First-principles data

crystal, space group, method, remark, magnetization M [Bohr magnetons per atom]
wurtzite AgI, -, HSEsol, -, 0.00
Hf2Lu2O7, #40, DFT (r2SCAN), -, 0.00
AlPd2, #62, DFT (PBE), -, 0.00
Y2Fe6Co9Al2, R-3m, DFT (r2SCAN), -, 1.55
HPZr, #187, r2SCAN+rVV10, -, 0.00
NiAl2S4, P-3m1, DFT (r2SCAN), the magnetic order is undecided, 0.29
Na4O4Ti, #2, DFT (PBE), -, 0.00
BNiY, #194, DFT (PBE), -, 0.00
K2MnO4V, #7, r2SCAN+U, -, 0.00
GeMg4Sb2Sr, #166, DFT (r2SCAN), -, 0.00
BiO6Re2, #15, DFT (r2SCAN), -, 0.00
Cd2GeSe4, I-42m, r2SCAN+rVV10, -, 0.00
AsFe2V, #139, DFT (PBE), -, 0.00
As2Ba3S8, #5, DFT (r2SCAN), -, 0.00
B3Ga2LaO9, #150, DFT (r2SCAN), -, 0.00
BaCoF4, #36, DFT (r2SCAN), -, 0.00